Calculated properties

compound, space group, theory, remark, result
La3NiAl4, "Pmmn, No. 59", r2SCAN, -, "electrons per atom (filled shells, Al 3p) 2.1; band centre from the Fermi level (filled shells, Al 3p) -2.26 eV"
SrPdSbO6, "P312, No. 149", r2SCAN, -, mean Bader basin volume (Sr) 17.7 Å³; mean Bader basin volume (Pd) 10.6 Å³; mean Bader basin volume (Sb) 9.2 Å³; mean Bader basin volume (O) 15.1 Å³
Mg4ZnSe5, "R3m, No. 160", r2SCAN+rVV10, -, electron density of states mass 0.21 m_e; effective density of conduction states at 300 K 2.4e+18 per cm³; distance to the next conduction band 0.99 eV; hole mass 1.3 m_e; hole density of states mass 2.6 m_e; effective density of valence states at 300 K 1.1e+20 per cm³
Mg2NiPd, "P4/mmm, No. 123", r2SCAN, -, reflectance (450 nm) 52 %; reflectance (550 nm) 57 %; reflectance (633 nm) 61 %; reflectance (650 nm) 62 %
La3Fe2Ge2N3, I4/mmm, r2SCAN, -, states at the Fermi level 0.28 per eV per atom
CoGe4, "I4/mmm, No. 139", r2SCAN, -, volume 16.5 Å³/atom
Y2Co3Ru3B4, P2/m, r2SCAN, "metallic, and in good metals electrons carry most of the heat", bulk over shear modulus 1.80; longitudinal sound speed 6.74 km/s; transverse sound speed 3.81 km/s; mean sound speed 4.24 km/s; Debye temperature 551 K; minimum lattice thermal conductivity 1.5 W/(m K)
C7H7BF3KO, "Pca21, No. 29", r2SCAN+rVV10, -, electron mass (along a) 2.6 m_e; electron mass (along c) 3.3 m_e